* Y2TaNbO8 [P-1]: B3PW91 calculated band gap 5.42 eV
* FeSO4 [C2/c, no. 15], on the lattice of CuSO4: HSE calculated band gap 3.95 eV
* CuLuTe2 [R-3m, no. 166]: rSCAN calculated band gap 0.55 eV
* Co3PtNi2 [P3m1, no. 156]: MS-PBEl calculated band gap 0.00 eV